| Formula | Symmetry | Functional | Result | experiment |
|---|---|---|---|---|
| BaZn2GaSi | I4mm | r2SCAN | electron occupation of the 4p subshell per gallium atom 3.1; occupied Ga 4p band center relative to the Fermi level -2.40 eV; electron occupation of the 3p subshell per silicon atom 3.8; occupied Si 3p band center relative to the Fermi level -2.57 eV | - |
| AgCsF₄Rb₂ | Cmcm, #63 | r2SCAN | electron effective mass along the b axis 0.55 m_0; electron effective mass along a 0.61 m_0; m_e* along c 0.72 m_0 | - |
| CeCo12B6 | R-3m | r2SCAN | total magnetic moment per atom 0.47 μB per atom | saturation moment per atom = 0.284 μB (SrNi12B6 type, 4.2 K) |
| Sc9Mg5Ni4 | P4/mmm | r2SCAN | ε′(633 nm) -0.79; imaginary part of the dielectric function at 633 nm 14 | - |
| Cl₅CoCs₃ | I4/mcm, #140 | HSE06 | max abs(m) in Co atomic spheres 2.59 Bohr magnetons | ordered moment = 3.2 μB (tetragonal, for Co, neutron diffraction) |
| Pd₄Sc₁₁Zn₉ | Cmmm, #65 | r2SCAN | ΔH_f -0.56 eV atom⁻¹ | - |
| AuGeSc | P6̄m2, #187 | r2SCAN | interband part of Im ε(ω) at a photon energy of 0.5 eV 7.0; interband part of Im ε(ω) at a photon energy of 0.75 eV 11; interband part of Im ε(ω) at a photon energy of 1 eV 20; interband part of Im ε(ω) at a photon energy of 1.25 eV 26; interband part of Im ε(ω) at a photon energy of 1.5 eV 38; interband part of Im ε(ω) at a photon energy of 2 eV 18 | - |
| Ag₃Ba₂InZn₄ | P4̄m2, #115 | r2SCAN | ΔH_f -0.23 eV atom⁻¹ | - |
| CMn₅Si | Cmcm, #63 | r2SCAN | Si local moment -0.08 Bohr magnetons; C local moment -0.18 Bohr magnetons | - |
| KN5 | Pnma | r2SCAN | B_0 18 GPa | - |
| VNi12As3 | P4/mmm | r2SCAN | volume 11.2 Å^3/atom | - |
| CCo₂Sc₂Si₂ | C2/m, #12 | r2SCAN | (ρλ)_max (worst transport axis) 26.1 ×10⁻¹⁶ Ω m² | - |
| Cs2ThCl8 | C2/m | r²SCAN+rVV10 | effective mass of electrons 31.00 m_0 | - |
| AuLa₃Rh₈ | R3̄m, #166 | r2SCAN | electron occupation of the 5d subshell per lanthanum atom 2.2; occupied La 5d band center relative to the Fermi level -2.55 eV; electron occupation of the 4f subshell per lanthanum atom 0.2; occupied La 4f band center relative to the Fermi level -1.79 eV; electron occupation of the 4d subshell per rhodium atom 8.2; occupied Rh 4d band center relative to the Fermi level -2.39 eV | - |
| Ag₂Ca₃Sn | P3̄m1, #164 | r2SCAN | theoretical energy gap 0.00 eV | - |
| AsNa₃OS₃ | Cmc2₁, #36 | r2SCAN | electron DOS effective mass 0.61 m_0; N_c at 300 K 1.2e+19 cm^-3; CB1–CB2 separation 0.20 eV; effective mass (holes) 6.0 m_0; m_h* (DOS) 5.4 m_0; VB effective density of states at 300 K 3.2e+20 cm^-3 | - |
| NbO(N₂H₆)F₅·H₂O | Pnma, #62 | r²SCAN+rVV10 | electron occupation of the 2p subshell per oxygen atom 4.9; occupied O 2p band center relative to the valence band maximum -1.55 eV; electron occupation of the 2p subshell per fluorine atom 5.6; occupied F 2p band center relative to the valence band maximum -2.05 eV | - |
| CuSbSe | Pnma | r2SCAN | minimum Cu–Se interatomic distance 2.41 Å; minimum Cu–Sb interatomic distance 2.57 Å | - |
| CuPrSb₂ | P4/nmm, #129 | r2SCAN | electron occupation of the 5p subshell per antimony atom 3.6; occupied Sb 5p band center relative to the Fermi level -2.95 eV | - |
| Cl₉Rb₃Ti₂ | Cmc2₁, #36 | r²SCAN+U+rVV10 | distance to the convex hull 0.0 meV atom⁻¹; mass per unit volume 2.96 g cm⁻³ | - |
| Ag₇InZn₅ | Imm2, #44 | r2SCAN | electron occupation of the 4d subshell per silver atom 9.9; occupied Ag 4d band center relative to the Fermi level -5.10 eV; electron occupation of the 3d subshell per zinc atom 10; occupied Zn 3d band center relative to the Fermi level -7.83 eV; electron occupation of the 5s subshell per indium atom 1.6; occupied In 5s band center relative to the Fermi level -5.06 eV | - |
| CoNi₂Sc₄ | R3̄m, #166 | r2SCAN | mean Bader charge on scandium atoms 1.40 e; mean Bader charge on cobalt atoms -1.43 e; mean Bader charge on nickel atoms -2.08 e | - |
| hexagonal Cl₃MnRb | - | r²SCAN+U+rVV10 | mean Bader charge on rubidium atoms 0.89 e; mean Bader charge on manganese atoms 1.45 e; mean Bader charge on chlorine atoms -0.78 e | - |
| Br₈OOs₂ | C2/m, #12 | r²SCAN+rVV10 | distance to the convex hull 42 meV atom⁻¹; cohesive energy (E_coh) 3.20 eV atom⁻¹; mass per unit volume 5.50 g cm⁻³; SOC-corrected formation energy -0.302 eV atom⁻¹ | - |